Simulation summary

Compound	Space group	System	Method	Remark	Result
amorphous Al2O3 film surface with an areal OH density of 7.2/nm²	-	reaction O-H* + MoO2Cl2 → O-MoO2Cl* + HCl at a full inhibitor layer of ethanol (bound by EtOH + OH* → C2H5O* + H2O; 5.4 per nm²), less one molecule per cell,, 1.11 nm² cell, gas at 10 Pa	transition-state theory on rev-vdW-DF2//r²SCAN+rVV10	not checked against measurements; one patch of a glass that a learned potential made; the slab has a lower form; with estimated vibrations	log10 of the net rate per site in s⁻¹ at 250 °C, ignoring competing reactions 0.5; log10 of the net rate per site in s⁻¹ at 400 °C, ignoring competing reactions 0.1; log10 of the net rate per site in s⁻¹ at 550 °C, ignoring competing reactions -0.1
Sb_6/ML-WS2 (ML = monolayer)	-	unreacted with the surface	rev-vdW-DF2	the same calculation in r2SCAN+rVV10 missed its lab check; the flat form isn't level	energy of the heaped or upright form less the flat-lying form -1.65 eV
layered hexagonal ZnO alloyed with Mg (16.7% of the cation sublattice), flat layers imposed	-	clamped to the wurtzite phase's (0001) plane at -3% biaxial strain, one quasi-random Zn40Mg8O48 cell	DFT (r2SCAN)	not checked against measurements	lattice constant a 3.144 Å; unit-cell dimension along the c axis 5.497 Å
m-HfO2(-111) fluorinated to 18.3 F per nm²	-	reaction HfBr3* + F* + HBr(g) → HfBr4* + HF(g) at a top Hf atom (originally bonded to already come out onto the surface, 6.3 Å from its site, and has 6 F), in a rebuilt form of the surface, 1.31 nm² cell	r²SCAN+rVV10	not checked against measurements; a state may be metastable; the surface has many rebuilt forms, and lower ones may exist; the surface is metastable, as it has a lower form	reaction energy for uptake of the ligand 0.55 eV
hexagonal lanthanum oxide	-	ruthenium interstitial, with the pure elements as reservoirs	hybrid DFT (HSE06)	a lower state may be missing; a hybrid suits this metal reservoir poorly; not checked against measurements	defect formation energy at the valence band maximum (q = 0) 4.82 eV
entrance-channel complex of the gas-phase AlCl3 + CH3 → AlCl2 + CH3Cl abstraction	-	doublet	ωB97X-D3(BJ)	-	molar entropy at 298 K and 1 bar referenced to the isolated reactants -124.7 J/(mol K); bond length d_Al–C of the additional bond between the two reacting species 2.35 Å; Mayer bond order of the additional Al–C bond between the two reactants 0.47; Hirshfeld fragment charge (first reactant) -0.20 e; sum of atomic spin populations over the first reactant 0.23
antiparallel bilayer of ZrS2 on H-MoTe2 sliding from AbA BaC to AbA CbA stacking	-	sites lettered from the bottom, anions in capitals, strained to a common lattice	DFT (LDA)	not checked against measurements	lattice parameter 3.529 Å
FeB-type hafnium monosilicide	Pnma	(111) top surface, current along [01-1], single crystal with fully diffuse surfaces	r²SCAN + a Boltzmann size-effect model	not checked against measurements; its bulk resistivity comes from a calculation that missed its lab check	thin-film resistivity at 295 K and 5 nm thickness 48.3 micro-ohm cm; thin-film resistivity at 295 K and 10 nm thickness 34.0 micro-ohm cm; thin-film resistivity at 295 K and 20 nm thickness 25.9 micro-ohm cm
α-cristobalite SiO2(101) with 4.9 ≡Si-OH per nm² (one OH per surface Si bearing it)	-	etch step F2(g) → F (near the surface, with no covalent bond to it) + F (on the site's own Si), with none of the surface's bonds parted, where F isn't free, but shares its unpaired electron with O, 2.1 Å away (the first reaction of F2 near the Si-O back bond of (*O)3SiF), 1.63 nm² cell	HSE06-D3(BJ)//r²SCAN+rVV10 with a ωB97M-V cluster correction	not checked against measurements	E_ads before reaction (negative = bound) -0.08 eV
loss of one Cl atom from adsorbed TiCl2 to the surface, forming TiCl* and Cl*, on Si-terminated TiSi2 (C54) (111)	-	-	harmonic transition-state theory on RPBE//rev-vdW-DF2	-	log10(kf/s⁻¹) at 200 °C 8.5; log10(kf/s⁻¹) at 300 °C 9.1; log10(kf/s⁻¹) at 400 °C 9.6; base-10 logarithm of the per-site reverse rate constant in s⁻¹ at 300 °C and unit coverages 9.5
Si-doped monoclinic ZrO2 (P21/c) with 6.25% of cation sites substituted	-	clamped to the polar phase's (001) plane at -1% biaxial strain, in its own lowest orientation, one quasi-random Zr30Si2O64 cell	DFT-PBEsol	not checked against measurements; the monoclinic phase is strongly distorted	mean static relative permittivity at constant strain 19.7; static ε^S33 in the film frame, long axis along the normal and twofold axis in the plane 17.8; average high-frequency dielectric constant ε∞ 5.17; lowest principal static κ at fixed strain 17.4; middle eigenvalue of the static dielectric tensor at fixed strain 18.8; maximum principal static dielectric constant, strain-clamped 22.7
underdense amorphous InGaZnO4 of density 5.53 g/cm³	-	O atom (bonded to 3 In and 1 Zn; 3.67 Å from the defect) at interstitial H (charge -1; as H on metal; nearest metals Zn at 1.7 Å, In at 1.9 Å, Zn at 2.9 Å, In at 2.9 Å and In at 3.4 Å)	LAK on r²SCAN geometries	such values missed their lab check; a learned potential made the glass; usually not the lowest form at this charge	¹⁷O quadrupole coupling constant (C_Q) -2.04 MHz
tungsten (W)	Im-3m	under a constant hydrostatic pressure of 8 GPa, in tension along [100], other stresses relaxed, stress and strain counted from the hydrostatic state	DFT (r2SCAN)	-	enthalpy change ΔH at a tensile strain of 15% 326.5 meV/atom; enthalpy change ΔH at a tensile strain of 17.5% 401.8 meV/atom
wurtzite SiC, 180° domain wall, (11-20) wall plane	-	the armchair inversion boundary	DFT-PBEsol	not checked against measurements	σDW 544.7 mJ/m²; domain-wall sideways-motion barrier per unit area (entire wall advancing one step) 543.9 mJ/m²; difference in polarization between the domains on either side of the wall 381.6 μC/cm²
SiH3OH* → SiH2OH* + H* on the Si-terminated tetragonal WSi2(112) surface	-	-	harmonic transition-state theory on optB88-vdW//rev-vdW-DF2	the same calculation in rev-vdW-DF2 missed its lab check on barriers	log10(kf/s⁻¹) at 200 °C 7.9; log10(kf/s⁻¹) at 300 °C 8.5; log10(kf/s⁻¹) at 400 °C 9.0; base-10 logarithm of the per-site reverse rate constant in s⁻¹ at 300 °C and unit coverages 1.2; log10 of the reactive sticking coefficient at 300 °C -3.0
the gas-phase reaction SiMe3(iPr) → SiHMe3 + propene	-	-	transition-state theory on ωB97M(2)//PBE0-D3(BJ)	not checked against measurements	log10 of the high-pressure-limit unimolecular rate constant k∞ in s⁻¹ at 200 °C -29.1; log10 of the high-pressure-limit unimolecular rate constant k∞ in s⁻¹ at 300 °C -21.8; log10 of the high-pressure-limit unimolecular rate constant k∞ in s⁻¹ at 400 °C -16.6
monoclinic gallium oxide	-	platinum on the gallium site, on the Ga site with 6 O neighbours at a mean 2.00 Å, net spin 0 μB at charge +1 and 1 μB at charge 0	DD-r²SCAN	such barriers missed their lab check, and real ones can be far lower	classical electron trapping barrier from configuration-coordinate potential energy curves, defect charge +1 before capture 0.00 eV; Marcus electron-capture barrier, q = +1 0.00 eV
amorphous InGaZnO_x (In/Ga/Zn molar ratio 3/1/2)	-	O atom (neighbours Zn at 2.00 Å (which has 4 O), Zn at 2.05 Å (4 O), In at 2.14 Å (5 O), In at 2.29 Å (4 O); 2.5 Å from the defect) at an O vacancy (charge +1; the missing O was bonded to 3 In and 1 Ga; nearest metals In at 2.0 Å, In at 2.2 Å, In at 2.3 Å, Ga at 2.9 Å and Zn at 3.2 Å)	HSE06 on r²SCAN geometries	not checked against measurements; a learned potential made the glass; this form is never the stable one in HSE06	contact hyperfine parameter for O-17 -84.0 MHz; oxygen-17 principal hyperfine parameter A of smallest magnitude -67.0 MHz; oxygen-17 principal hyperfine parameter A of intermediate magnitude -67.0 MHz; principal ¹⁷O hyperfine coupling constant of largest magnitude -119 MHz
the gas-phase ion-pair formation e⁻ + WF5Cl → WF5⁺ + Cl⁻ + e⁻	-	-	ωB97M-V//ωB97X-D3(BJ)	not checked against measurements	thermochemical threshold at 0 K 8.70 eV
wurtzite AlN in which Zn replaces 18.8% of the cations and 6.25% of the N sites are left vacant for charge compensation	-	stress-free, one quasi-random Al39Zn9N45 cell	DFT-PBEsol	not checked against measurements	lattice constant a 3.158 Å; unit-cell dimension along the c axis 5.041 Å
one Ag atom on free-standing pristine monolayer h-BN, at 6% biaxial tension	-	at the transition state for passing through	r²SCAN+rVV10	-	normal distance to the central plane of the 2D layer 0.06 Å; net atomic charge of Ag from Bader analysis 0.35 e; local magnetic moment on the Ag atom from Hirshfeld partitioning 0.25 μ_B; M_tot 1 μ_B; nearest-neighbor Ag–B distance 2.00 Å; nearest-neighbor Ag–N distance 2.04 Å
gas-phase dissociative ionization e⁻ + GeMe2(vinyl) → GeMe2⁺ + C2H3 + 2 e⁻	-	-	ωB97M-V//ωB97X-D3(BJ)	not checked against measurements	thermochemical threshold at 0 K 10.24 eV
pristine RuAl (110) facet	-	O atom (in C6H15O3Si; bonded to C and Si, and to Ru of the surface) of reacted Si(OEt)4 (split into C6H15O3Si (on Al and Ru) and C2H5O (on Al and Ru)), coverage 1.00 per nm²	RPBE ΔSCF on r²SCAN+rVV10 geometries	its lab check passed, but had no case like this; other products may be lower	O 1s binding energy (referenced to the Fermi level, calibrated to one measured line) 532.16 eV
EtOH adsorbed on hydroxylated wurtzite ZnO(0001), with 5.6 bridging OH per nm²	-	coverage 0.92 per nm², reacted: split into C2H5O (on Zn) and H (on O), 1 O-H bond opened	rev-vdW-DF2//r²SCAN+rVV10	not checked against measurements; the slab has an unscreened polarization field; other products may be lower	reactive adsorption energy E_ads vs. gas-phase adsorbate (more negative = stronger binding) -1.25 eV
an O vacancy near the interface of amorphous Al2O3 on amorphous InGaZnO4	-	3.2 Å into the amorphous Al2O3 from interface 1, at a site bonded to 4 Al, Fermi level at the VBM of amorphous InGaZnO4, against O2 molecules	HISS	one site in one model; not checked against measurements	formation energy (q = +1) 3.06 eV; formation energy (q = 0) 7.17 eV
nickel(II) telluride (NiTe)	R-3m	-	RPBE + Boltzmann transport with electron-phonon scattering	the same calculation in r2SCAN missed its lab check; without dispersion, so weakly bound layers or chains may lie too far apart	phonon-limited electrical resistivity along a at 295 K 25.4 micro-ohm cm; ρc(295 K), phonon-limited 95.9 micro-ohm cm; resistivity due to phonon scattering at T = 295 K (1/σ_avg, with σ averaged over directions) 33.7 micro-ohm cm; EMFP at 295 K (ρλ product / phonon-limited resistivity) 3.59 nm
solid molybdenum formation via MoCl4(g) + 2/3 (CH3)2NNH2(g) → Mo(s) + 4/3 HCN(g) + 4 HCl(g)	-	-	CCSD(T) with measured sublimation enthalpies	-	ΔH(298 K) of reaction 0.61 eV
bare monoclinic HfO2(001)	-	etch step NF3(g) → F (on 2 Hf) + NF2 (on 1 Hf) (NF3 breaking its N-F bond), 1.06 nm² cell	HSE06-D3(BJ)//r²SCAN+rVV10	not checked against measurements; the surface is metastable, as it has a lower form	E_ads before reaction (negative = bound) -0.22 eV; reaction energy referenced to the separated reactants -1.15 eV
solid Mo(C5H4tBu)2Br2	-	molecular crystal, space group P21212, 2 formula units per primitive cell	r²SCAN-D4//rev-vdW-DF2	the same calculation in rev-vdW-DF2 missed its lab check on differences between like compounds; melting and decomposition are ignored; this method overstates metal-organics' vapor pressures, on average over tenfold	log₁₀[p_vap(25 °C)/Pa] -7.0; log₁₀[p_vap(225 °C)/Pa] 2.4; log₁₀[p_vap(275 °C)/Pa] 3.6; log₁₀[p_vap(325 °C)/Pa] 4.7; T_subl at p_sat = 1 Torr 490 K
gas-phase dissociative ionization e⁻ + AlMe(NEtMe) → Al(NEtMe)⁺ + CH3 + 2 e⁻	-	-	PBE0-D3(BJ)//ωB97X-D3(BJ)	not checked against measurements	thermochemical threshold at 0 K 9.33 eV
silicon (Si)	-	hydrogen–silver defect pair (H_{i}–Ag_{Si}), charge -1, spin 1/2, about Cs symmetry, nucleus: Si with 3 Si at 2.31 to 2.32 Å and 1 Ag at 2.36 Å, 4.08 Å from the atom with the most spin	PBEsol on HSE06 geometries	not fully relaxed; rough, as it's sensitive to the k-mesh; the isotropic part lacks core polarization	²⁹Si a_iso 7.39 MHz; silicon-29 dipolar hyperfine coupling constant (A∥ − A_iso)/2 -0.67 MHz
gaseous Ga2(C7H13N2)2(Me)4 in the saturated vapor over solid Ga2(C7H13N2)2(Me)4 (C7H13N2 has SMILES CC(C)[N-]C1=NCCC1)	-	molecular crystal, space group P21/c, 2 formula units per primitive cell, hypothetical packing copied from the Al analogue	rev-vdW-DF2	this method missed its lab check on differences between like compounds; melting and decomposition are ignored; this method overstates metal-organics' vapor pressures, on average over tenfold; this functional's sublimation energies depend on the pseudopotentials	vapour-phase mole fraction at the temperature where the vapour pressure reaches 1 Torr 0.00011